Computed values

amorphous SiO2 with 4.1 OH per nm², bis(tert-butylimido)bis(dimethylamido)molybdenum adsorbed on a full inhibitor layer of trimethoxy(propyl)silane (bound by Si(nPr)(OMe)3 + H* → SiC5H13O2* + CH4O; 2.8 per nm²), 1.45 nm² cell
functional: optB88-vdW//r2SCAN+rVV10
remark: not checked against measurements; one patch of a glass that a learned potential made; the slab has a lower form
adsorption energy for molecular (undissociated) adsorption, negative if favorable: -1.12 eV